Calculated properties

According to PBE, BInN5Sc3 in R3m has a density of 5.162 g/cm³, a mean distance to the nearest neighbour of 2.175 Å, a lattice constant a of 3.143 Å, a lattice constant c of 37.30 Å and a mean distance from the B site to its 6 nearest neighbours of 2.046 Å.
According to PBEsol, AgNi in R-3m has a volume of 13.6 Å³ per atom.
At the PET-OMat-S (machine-learned potential) level, ordered Cd0.625Zn0.375S0.875Se0.125 in P3m1 shows an elastic constant C44 of 18.38 GPa, a Poisson's ratio (Hill average) of 0.334, a longitudinal speed of sound in a polycrystal of 4.272 km/s, a transverse speed of sound in a polycrystal of 2.133 km/s and an elastic Debye temperature of 245.9 K.
According to LDA, α-CsCl in Pm-3m (+1.5% biaxial strain in the (001) plane) has an energy relative to the unstrained cell of 2.034 meV/atom and a mean in-plane stress, positive in tension of 0.720 GPa.
According to PBEsol, Hf2Ti2AlN3 in P-3m1 (+0.75% biaxial strain in the (0001) plane) has a density of states within about 0.4 eV of the Fermi level of 0.297 states/eV per atom, an energy relative to the unstrained cell of 1.767 meV/atom and a mean in-plane stress, positive in tension of 3.188 GPa.
At the HSE06+D3(BJ) level, ordered CdS0.6Se0.2Te0.2 in Imm2 (pressurized to 2 GPa) shows a theoretical band gap of 1.43 eV.
At the HSE06 level, MgO2Sn in Imma (+3% biaxial strain parallel to (001), zero out-of-plane strain) shows a theoretical band gap of 2.54 eV.
At the HSEsol level, a two-dimensional crystal of Cl2Co (in-plane uniaxial ε = +2%, ⊥ shortest lattice translation) (remark: doubtful: the step to a band edge, which was taken from another method's bands, may not hold here) shows an electron affinity of 4.21 eV.
At the HSEsol level, CuMgP in Pnma (+5.4% shear, axes [001] and [010]) shows a theoretical band gap of 0.62 eV.
At the HSE06@PBE level, MgO6PtSr3 in R-3c (+1.6% [1-100] uniaxial strain, lateral dimensions fixed) shows a theoretical band gap of 4.55 eV.
According to HSE06, a two-dimensional crystal of Se2W (biaxially strained in plane by +1%) has a theoretical band gap of 2.03 eV.
According to PET-MAD-S 1.6 (machine-learned potential), InAlAsSb in Pmm2 has an energy of formation of -0.33 eV per atom.